We ran LDA on r2SCAN+rVV10 geometries on the short-circuited Ru(0001)/Pca2_1-Hf0.5Zr0.5O2(111)/Ru(0001) heterostructure (6 cation planes thick, ordered alloy, hcp Ru strained to fit the film, abrupt single-domain model, polarization counted from cubic fluorite, polarized from bottom to top, with one added H atom just above cation plane 5 from the bottom (by its place in the cubic fluorite), one per 45 Å², neutral cell) (remark: not checked against measurements) and found that its formation energy of the added H (relative to H2 at 0 K, uncorrected) is 0.19 eV.